DFT results

A neutral vacant Sr site in SrPdRhGe₂ (P4/nmm, No. 129) (30-atom simulation cell, with respect to the elemental phases) was studied in HSE06 (remark: doubtful: it includes the strain energy of another functional's geometry), where its formation enthalpy equals 3.56 eV.